Simulation summary

When RuIr (space group P-6m2) is calculated with DFT (r2SCAN), the magnetic moment is 0.00 μB/atom.